DFT results

SbP₄O₁₂ [P2₁, #4]
functional: HSE06
largest unsigned sphere-projected magnetic moment among antimony sites: 0.19 μ_B

Nb₅Mo₄Pt intermetallic [P4/mmm, #123]
functional: r²SCAN
average net Bader charge per Nb atom: 0.74 e
average net Bader charge per Mo atom: -0.56 e
average net Bader charge per Pt atom: -1.46 e